DFT results

Task: estimate the MACE-MPA-0 (machine-learned potential) result for In$_{2}$Al$_{5}$As$_{4}$Sb$_{3}$ in R3m (same cell size and shape as Ga$_{2}$Al$_{5}$As$_{4}$Sb$_{3}$).
Answer: min. optical phonon freq. at Γ (imag. as negative) 22.21 cm^-1